Mg4Zn2S3Te3 (No. 156), keeping the Cd4Zn2S3Te3 lattice by PBEsol => elastic constant C13 22.67 GPa, elastic constant C33 74.64 GPa, elastic constant C44 14.38 GPa, Poisson's ratio (Hill average) 0.304, longitudinal speed of sound in a polycrystal 4.276 km/s, transverse speed of sound in a polycrystal 2.267 km/s
Y3FeIn5 (No. 189) by PBEsol (remark: not the ground state) => elastic constant C13 60.50 GPa, elastic constant C33 99.72 GPa, elastic constant C44 62.87 GPa, largest spin moment on one atom 1.818 μB, Poisson's ratio (Hill average) 0.265, longitudinal speed of sound in a polycrystal 4.259 km/s